## monoclinic C8H4Cl2N2 (space group C2/c), at 2 GPa
LDA results
mean electron effective mass: 2.96 m_e

## triclinic C9H11NO3 (space group P1)
HSEsol results
mean electron effective mass: 2.44 m_e

## BaAuF5 (space group P-1)
MVS results
remark: doubtful
mean electron effective mass: 2.37 m_e

## NaSbO3 (space group Cmcm)
PBEsol results
mean electron effective mass: 0.48 m_e

## cubic ScPb2TaO6, at 12 GPa
MVS results
mean electron effective mass: 0.27 m_e

## rhombohedral CdAlPS (space group R3m)
OFR2 results
mean electron effective mass: 0.18 m_e

## rhombohedral LuScB2O6 (space group R-3)
HSE06 results
mean electron effective mass: 1.63 m_e

## cubic RbKZnTe (space group F-43m), on the lattice of RbKHgTe
MGGAC results
remark: doubtful
mean electron effective mass: 0.46 m_e

## trigonal LuHBrI (space group P3m1)
vdW-DF results
mean electron effective mass: 1.04 m_e

## hexagonal krypton (space group P63/mmc)
r2SCAN+D3(BJ) results
mean electron effective mass: 0.46 m_e
experiment: Kr (solid, Fm-3m): electron mass = 0.5 m_e (from Wannier series of methyl iodide impurity, impurity absorption spectra)

## triclinic Cu2Mo2O7 (space group P-1)
r2SCAN results
remark: doubtful
mean electron effective mass: 3.95 m_e

## monoclinic Mg2Ge2BiSb3 (space group C2)
AK13 results
mean electron effective mass: 0.09 m_e

## tetragonal Ca3GeO5 (space group I4/mcm)
mBJ results
mean electron effective mass: 0.57 m_e

## MgHg2ZnTe4 (space group Pmm2), -1% uniaxial strain along [001]
HSE06 results
mean electron effective mass: 0.08 m_e

## PbB2Te4 (space group I422)
WC results
remark: doubtful
mean electron effective mass: 0.41 m_e

## monoclinic C13H10N4O5 (space group C2)
r2SCAN+D3(BJ) results
remark: doubtful
mean electron effective mass: 3.89 m_e